Calculated properties

Calculations on the (101) surface of tetragonal TiIn [P4/mmm] with r²SCAN yield a surface energy of 1.2 J/m².

With r²SCAN, we obtain for the (101) surface of tetragonal LaIrSi$_{3}$ [I4mm] a surface energy of 1.4 J/m².